Calculated properties

r²SCAN gives a Zn atom (bonded to 4 O; 3.71 Å from the defect) at an O vacancy holding one H (charge +1; as H on metal; the missing O was bonded to 2 In and 2 Zn; nearest metals Zn at 1.9 Å, In at 2.2 Å, In at 2.4 Å, Zn at 2.7 Å and Zn at 3.6 Å) in a-InZnO (In:Zn = 1:5) (remark: not checked against measurements; a learned potential made the glass; without the cell's charged background, about 0.2 eV higher per unit of positive charge; with the core hole its sign may differ) an initial-state ΔBE(Zn 1s) vs. the Zn mean in the defect-free film of 0.06 eV and an initial-state ΔBE(Zn 1s) vs. the same atom without the defect of -0.03 eV.